At the PBEsol on r²SCAN geometries level, Ge on Zr's site in amorphous Ni50Zr50 (mean over sites) (remark: the same calculation in r2SCAN missed its lab check; a learned potential made the glass; some hops differ from the host atom's; only 1 site gave a value; sites were chosen for an easy hop of the host's atom) shows an activation energy of the vacancy hop relative to Zr's own (barrier difference less binding) of 0.10 eV.

According to RPBE on r²SCAN geometries, In on Zr's site in amorphous Zr41Si11N48 (mean over sites) (remark: not checked against measurements; a learned potential made the glass; some hops differ from the host atom's; other atoms move most in some hops; sites were chosen for an easy hop of the host's atom) has an activation energy of the vacancy hop relative to Zr's own (barrier difference less binding) of -1.47 eV.

According to PBEsol on r²SCAN geometries, magnesium in place of an zirconium atom in amorphous Ni50Zr50 (mean over sites) (remark: the same calculation in r2SCAN missed its lab check; a learned potential made the glass; only 2 sites gave a value; sites were chosen for an easy hop of the host's atom) has an activation energy of the vacancy hop relative to Zr's own (barrier difference less binding) of 0.01 eV.

At the r2SCAN level, Sn on Zr's site in amorphous Zr41Si11N48 (mean over sites) (remark: not checked against measurements; a learned potential made the glass; some hops differ from the host atom's; some hops end in hardly any well; sites were chosen for an easy hop of the host's atom) shows an activation energy of the vacancy hop relative to Zr's own (barrier difference less binding) of -1.45 eV.